| Compound | Space group | Case | Method | Remark | Result |
|---|---|---|---|---|---|
| amorphous indium gallium zinc oxide with an atomic ratio of In:Ga:Zn = 1:4:1 | - | 13 O atoms (those within 4 Å of the defect) at an O vacancy holding one H (charge -1; as H on metal; the missing O was bonded to 3 Ga; nearest metals Ga at 1.6 Å, Ga at 1.7 Å, Ga at 2.1 Å, Ga at 3.4 Å and Ga at 3.5 Å) | r2SCAN | not checked against measurements; a learned potential made the glass; metals trap two of the electrons, and in HSE06 such forms are almost never as stable as charge +1; without the cell's charged background, about 0.2 eV higher per unit of positive charge | mean O 1s binding energy shift in the initial-state approximation, relative to the same atoms without the defect -0.11 eV |
| hydroxyl-terminated MgO(111) (bridging OH, 13.1 nm⁻²) | - | band of the antisymmetric deformation of CH3 bonded to N (12 modes per cell) at the reacting site after the step O-H* + Hf(NMe2)4 → O-Hf(NMe2)3* + HNMe2, 0.9 nm² cell | r²SCAN+rVV10 | such values missed their lab check in r2SCAN+rVV10; the product may have lower forms | position of the band's lowest-lying mode in the harmonic approximation 1453 cm^-1; harmonic wave number of the uppermost mode in the band 1511 cm^-1; harmonic wavenumber for polarization perpendicular to the surface 1494 cm^-1; harmonic frequency ω as probed by a surface-parallel IR field 1475 cm^-1 |
| the reaction AlHI* → AlI* + H* on Al-terminated NiAl(100) | - | - | rev-vdW-DF2 | this method missed its lab check | E_TS − E_IS, with the adsorbed reactant as initial state 0.35 eV |
| gaseous Zr(OMe)4(NHMe2) | - | name: (dimethylamine)tetramethoxozirconium | PBE0-D3(BJ)//ωB97X-D3(BJ) | not checked against measurements | ionization energy without geometry relaxation 8.61 eV |
| Ta3N5 | Cmcm | Ag on Ta's site, on the 8f site with 6 N neighbours at a mean 2.09 Å, with chemical potentials relative to the elements of 0 eV for Ag and -1.68 eV for Ta | r²SCAN with HSE06 band edges | not checked against measurements | defect formation energy of the +4 charge state for E_F at the valence band edge 4.08 eV; defect formation energy of the +3 charge state for E_F at the valence band edge 4.52 eV; defect formation energy of the +2 charge state for E_F at the valence band edge 4.70 eV; defect formation energy of the 0 charge state for E_F at the valence band edge 7.91 eV; defect formation energy of the -1 charge state for E_F at the valence band edge 9.15 eV; defect formation energy of the -2 charge state for E_F at the valence band edge 10.07 eV |
| beta-Si3N4 | P63/m | Ge on Si's site next to P on Si's site, charge 0, spin 1/2, about C1 symmetry, nucleus: N with 1 P at 1.57 Å, 1 Si at 1.72 Å and 1 Ge at 2.02 Å, 2.02 Å from the atom with the most spin | HSE06 | this charge is never the stable one | atomic p spin population ρ_p (PAW sphere) 0.070 electrons |
| aqueous cleavage of the Si-O bond of Si(OH)2F-OH by HO2⁻ (keeping its O-O bond) | - | 3 further explicit waters, etchant at 1 mol/L, associative path | LC-ωPBE-D3(BJ)/SMD//B3LYP-D4 | this method missed its lab check; the change with temperature is unreliable | base-10 logarithm of the per-bond Eyring rate in s⁻¹ at 80 °C and an etchant concentration of 1 mol L⁻¹ 4.3 |
| TaC | Fm-3m, #225 | vacancy-mediated migration of Ga, on C's site, paired with a vacancy of C | optB86b-vdW on r²SCAN geometries | not checked against measurements | E_b(solute–vacancy), with E_b > 0 for attraction 0.12 eV |
| Si dangling bond back-bonded to two Si and one O near the HfSiO₄/Si(001) interface | - | 0.7 Å into the Si from interface 1, the upper (001) face of Si against HfSiO4, total charge 0, reaction: Si-H + H′2 → Si-H′ + HH′ | HSE06 + transition-state theory with a kT/h prefactor | one path at one site in one model; the products have a lower arrangement; this method missed its lab check | log10 of the backward rate constant in s⁻¹, including ZPE correction, at 125 °C -10.5; log10 of the backward rate constant in s⁻¹, including ZPE correction, at 400 °C -0.7 |
| one Fe atom on free-standing monolayer 1H-MoSe2 with a vacancy of one Mo and three of its Se neighbours (cut from the upper face) | - | - | RPBE on r²SCAN+rVV10 geometries | not checked against measurements; leaving the opening costs more | energy barrier for penetration through the sheet from above, measured from the landing site 0.23 eV; out-of-plane diffusion barrier across the sheet from the bottom side, from the landing site 0.22 eV |
| amorphous Al₂O₃ film on amorphous InGaZn₄O₇ | - | O vacancy with added N (charge +2; spin moment 1 μB; 0.6 Å into the amorphous InGaZn4O7 from the interface; nearest its centre are N at 0.0 Å, O at 1.3 Å and Ga at 1.9 Å) in a stack | PBEsol on HSE06 geometries | atoms' shifts narrowly missed their lab check; one small model of the interface; includes a wider rearrangement of the stack | initial-state O 1s core-electron binding energy shift (ΔCEBE) induced by the defect on one atom lying 3.4 Å from its centre, the lower in value of 2 classes at that radius 0.15 eV; defect-induced initial-state O 1s binding-energy shift for one atom 3.4 Å from the defect center (higher-valued of 2 site types at that distance) 0.23 eV; initial-state shift in the 2p binding energy of one aluminum atom caused by the defect centered 3.5 Å away 0.19 eV; initial-state shift in the 1s binding energy of one oxygen atom caused by the defect centered 3.5 Å away 0.21 eV |
| (OH + H)/Si(100)-(2×1) (one pair per dimer, all OH on one side of the row) | - | surface O atom (bonded to H and Si, and to Ti of the adsorbate; donating an H bond to O; level with the adsorbate-free surface's top heavy atom) beside intact adsorbed TiBr4, coverage 0.85 per nm² | r²SCAN on r²SCAN+rVV10 geometries | the surface is metastable, as it has a lower form | atoms-in-molecules (AIM) charge on O in the ground state -1.49 e; O Bader charge (core-hole state, incl. hole charge) -0.94 e |
| C | Fd-3m, #227 | Ru on a lattice site, charge +1, 1 unpaired electron, no free-carrier scattering, 1e20 defects/cm³ | r²SCAN + T-matrix and Boltzmann transport | this method missed its lab check on dopants that give free carriers; leaves out scattering by the defect's spin or reorientation; rough, as its electronic state depends on the k-points; sensitive to a small gap between the defect's levels | κ_lat at 300 K with the defects modeled as pure mass disorder 546 W/(m·K); κ_L (300 K, defect IFC perturbation only) 685 W/(m·K) |
| TaN | P-62m, #189 | Re-on-Ta substitution, the lowest of the inequivalent sites, rich limits set by the pure elements or spontaneous vacancies, ignoring other compounds | optB86b-vdW on r²SCAN geometries | not checked against measurements; may not be converged with the cell's size | Re impurity formation energy in the Ta-rich limit, referenced to bulk Re 3.16 eV; Re impurity formation energy in the N-rich limit, referenced to bulk Re 0.48 eV |
| wurtzite GaN with Be on 25% of the cation sites and Ge on 25% of the cation sites | - | stress-free, one quasi-random Ga24Be12Ge12N48 cell | r²SCAN+rVV10 | - | V/N_cation 20.59 Å³; lattice parameter ratio c/a 1.629; ⟨u⟩ 0.3762 |
| amorphous In-Ga-Zn oxide (In:Ga:Zn = 3:2:1) | - | O atom (bonded to 2 In and 1 Ga; to 2 In and 2 Ga without the defect; 3.05 Å from the defect) at an O vacancy (charge 0; the missing O was bonded to 1 In, 2 Ga and 1 Zn; nearest metals Ga at 1.8 Å, In at 1.8 Å, Zn at 2.5 Å, Ga at 2.5 Å and Ga at 3.5 Å) | LAK on r²SCAN geometries | such values missed their lab check; a learned potential made the glass | ¹⁷O QCC (C_Q) 1.39 MHz |